First-principles data

Task: estimate the HSE06 result for ordered CdS0.5Se0.5 [Cccm].
Answer: relative energy vs. I41/amd ordering 0.215 meV/atom